Computed values

Compound, Symmetry, Functional, Result
C14H11N5, P-1, r2SCAN+rVV10, effective electron mass along a direction 23° from [010] 4.2 m0; electron mass 24° off the [10−1] direction 13 m0; electron mass 17° off the [101] direction 19 m0
Zr3Ge2, P4/mbm, r²SCAN, incompressibility 131 GPa
C4H8Cl4O2Te, Cmcm, r2SCAN+rVV10, volume 13.0 Å^3/atom
MnNiGe, P-62m, r²SCAN, Im ε_inter at ħω = 0.5 eV 40; Im ε_inter at ħω = 0.75 eV 29; Im ε_inter at ħω = 1 eV 36; Im ε_inter at ħω = 1.25 eV 27; Im ε_inter at ħω = 1.5 eV 22; Im ε_inter at ħω = 2 eV 18